DFT results

Zn₂Al₂O₅ (zinc aluminum oxide) (P2₁) | r²SCAN | D_calc 3.97 g/cc | atomization energy per atom 5.22 eV/atom